[DFT-r2SCAN] Mg3NiAlMo6N12 (P312): shear modulus of elasticity = 182 GPa, elastic modulus (E) = 444 GPa
[DFT-r2SCAN] K4CdP2 (R-3m): volume per atom = 36.0 A^3/atom
[r²SCAN+DMFT at 600 K] MgMn2F6 (P42/mnm), double counting: following, bands: r2scan, kelvin: 600: relative DMFT spectral weight of the magnetic ions at the poorer gap edge (taken as 0 for no gap or a gap set by a wide band) = 87 %
[DFT-r2SCAN] Cu5Si3 (P-3m1): net magnetization = 0.00 μ_B/atom